Q: What does HSE06 give for GaV2O6 (Cm) (remark: the magnetic order is undecided)?
A: The net magnetization is 0.0 Bohr magnetons per atom.

Task: estimate the r2SCAN result for Ni₂Mn₃N (#213).
Answer: net magnetization 0.8 Bohr magnetons per atom

Task: estimate the r2SCAN+rVV10 result for Li₂Y₂Ge₂Mo₉O₂₄ (#166).
Answer: net magnetization 0.0 Bohr magnetons per atom

Task: estimate the r2SCAN+rVV10 result for MoNb₂O₇ (#14).
Answer: net magnetization 0.0 Bohr magnetons per atom